{"compound": "low-density amorphous InGaZnO4 (4.75 g/cm³)", "system": "O atom (bonded to 2 Ga; to 2 Ga and 1 Zn without the defect; 2.36 Å from the defect) at an O vacancy holding one H (charge +1; as H on metal; the missing O was bonded to 1 In, 2 Ga and 1 Zn; nearest metals Ga at 1.9 Å, Ga at 2.2 Å, In at 2.3 Å, Zn at 2.5 Å and Ga at 3.0 Å)", "method": "r²SCAN", "remark": "such values missed their lab check; a learned potential made the glass", "oxygen-17 quadrupolar coupling C_Q [MHz]": -5.78, "quadrupole asymmetry parameter η": 0.38}